1. Mg7SnTe8 (F-43m): DFT-r2SCAN average volume per atom 35.2 Å3/atom
2. Mg11Hg4SnTe16 (P-4m2): HSEsol average volume per atom 33.9 Å3/atom